Calculated properties

SrPd$_2$In [P6$_3$/mmc], uniaxial strain ∥ [11$\bar{2}$0]: +1%, transverse dimensions constant | HSE (remark: without LO-TO splitting) | maximum zone-center phonon frequency (no LO-TO splitting): 174 cm^-1
LaAg$_4$In$_2$ [I4/mmm] | HSE (remark: doubtful: it includes the strain energy of another functional's geometry) | E$_{form}$: -0.28 eV/atom
ZrTi$_5$AgIn [Pmm2] | r²SCAN | calculated density: 6.348 g/cm3 | avg. NN distance r$_{NN}$: 2.659 angstrom | lattice parameter along the a axis: 5.234 angstrom | unit-cell parameter b: 5.261 angstrom | c-axis length: 5.255 angstrom | average bond length from Zr to its 14 closest atoms: 3.064 angstrom
PtPdAg4 [Pmmm] | vdW-DF3-opt1 | E$_{form}$: -0.02 eV/atom
ScPt2Zn3 [Cmmm] | HSEsol | cell volume per atom: 15.9 Å^3/atom
2H-ScCuO2 [P63/mmc], -3% uniaxial strain along [1-100] | GGA-PBEsol | total (electronic + ionic) dielectric constant: 13.3
CuPd$_2$Sn [Fm$\bar{3}$m] | HSE | E$_{form}$: -0.58 eV/atom
Cd$_3$Hg$_3$Se$_2$S$_4$ [Cm] | r²SCAN | average bond length from S to its 4 closest atoms: 2.566 angstrom
1T-HfS$_2$, at a pressure of 4 GPa | GGA-PBEsol | calculated lowest direct band-gap energy E$_{dir}$: 1.561 eV
Y$_3$AlN [Pm$\bar{3}$m], biaxially strained by +1.6% in the (111) plane | BLYP | cell volume per atom: 23.2 Å^3/atom
Ga3Al2AsSb4 [Imm2] | HSE | calculated E$_{gap}$: 0.97 eV
ordered InAs$_{0.25}$P$_{0.75}$ [Cm] | r²SCAN | calculated density: 4.928 g/cm3 | avg. NN distance r$_{NN}$: 2.568 angstrom | lattice parameter along the a axis: 15.61 angstrom | unit-cell parameter b: 4.205 angstrom | c-axis length: 7.279 angstrom | angle β between the conventional lattice vectors a and c: 117.8 deg
Ti$_2$Hf$_3$WC$_3$ [P3m1] | GGA-PBEsol | E$_{form}$: -0.56 eV/atom
NaMgAsO$_4$ [I$\bar{4}$] | SevenNet-0 (machine-learned potential) | lowest ω$_{opt}$(Γ) (< 0 if imaginary): 138.1 cm^-1
Sc$_3$MnIn$_2$ [P4/mmm] | MACE-MPA-0 (machine-learned potential) (remark: without LO-TO splitting) | maximum zone-center phonon frequency (no LO-TO splitting): 201 cm^-1
WMoSiGe$_3$ [Cm] | HSEsol | bulk modulus: 214 GPa